crystal, system, method, result
otherwise H-passivated Si(001)-2×1 surface, "reaction SiHCl3(g) → SiHCl2* + Cl* (dissociative adsorption) at neighbouring atoms of two dimers in one row (bare Ge and bare Ge), 2.36 nm² cell", r2SCAN+rVV10, TS distance between the Si and Ge atoms that become bonded 2.82 angstrom; TS distance between the Cl and Ge atoms that become bonded 2.77 angstrom; transition-state interatomic distance of the Si–Cl bond broken in the reaction 2.14 angstrom; lower-bound estimate of the transition structure's imaginary frequency 74 cm-1
"bare Ge(100), with buckled dimers (p(2×2))", "reaction SiHCl3 → SiHCl2* + Cl*, 1.28 nm² cell", r2SCAN+rVV10, Si–Ge separation at the saddle point for the bond that forms 3.04 angstrom; Cl–Ge separation at the saddle point for the bond that forms 2.67 angstrom; Si–Cl separation at the saddle point for the bond that breaks 2.13 angstrom; minimum possible magnitude of the transition state's imaginary frequency 120 cm-1; ZPE correction to ETS (reference: separated reactants) 0.01 eV